SrScAgTe3 (P21/m); r2SCAN; electron effective mass: 0.50 m₀